Calculated properties

formula  system  method  remark  log10 θ_mol,eq (fractional, non-reactive) at 250 °C
bare (0001) face of ruthenium  RuO4 adsorbed on a full inhibitor layer of trichloro(propyl)silane (bound by Si(nPr)Cl3 → SiC3H7Cl* + 2 Cl*; 1.3 per nm²), at a gas pressure of 10 Pa, in a 1.57 nm² simulation cell  transition-state theory on optB88-vdW//r2SCAN+rVV10  not checked against measurements; with estimated vibrations  0.0
amorphous SiO2 with 4.1 OH per nm²  ethanol adsorbed, 1.45 nm² cell, gas at 10 Pa  transition-state theory on HSE06-D3(BJ)//r2SCAN+rVV10  not checked against measurements; one patch of a glass that a learned potential made; the slab has a lower form  -3.7
amorphous Si3N4 film surface with NH2 and NH site densities of 4.3 and 4.3 nm⁻², respectively  RuO4 adsorbed on a full inhibitor layer of CF3COOH (bound by CF3COOH + NH2* → C2O2F3* + NH3; 3.4 per nm²), less one molecule per cell,, at a gas pressure of 10 Pa, in a 1.16 nm² simulation cell  transition-state theory on optB88-vdW//r2SCAN+rVV10  not checked against measurements; one patch of a glass that a learned potential made; the slab has a lower form; with estimated vibrations  -6.0
bare (110) face of tungsten  hexamethyldisilazane adsorbed, at a gas pressure of 10 Pa, in a 1.13 nm² simulation cell  transition-state theory on optB88-vdW//r2SCAN+rVV10  not checked against measurements  -8.1